| crystal | symmetry | case | method | result |
|---|---|---|---|---|
| HfNiP | No. 187 | Cu_Ni center, site fraction 1/12 | r2SCAN | lattice constant a 3.726 Å; length of lattice vector c 3.587 Å; avg. dopant–NN distance (3 neighbors) 2.186 Å; per-atom volume change ΔV/V0 0.216 % |
| HfRhNi₂ | No. 123 | V_Hf[0] center, cell size N_atoms = 32 | r2SCAN | DOS within ~0.4 eV of EF 0.731 states/eV per atom; DOS spin polarization near EF -41.16 %; net spin magnetization integrated over the cell 7.906 Bohr magnetons; maximum site-projected spin moment 0.550 Bohr magnetons |
| HfIrCoIn | No. 216 | Fe_Co center, site fraction 1/8 | PET-OMat-S (machine-learned potential) | substitution energy E_sub 0.36 eV |
| uranyl metaborate (UB₂O₆) | No. 15 | two-dimensional crystal, 1-layer | EV93 | electron affinity 5.00 eV |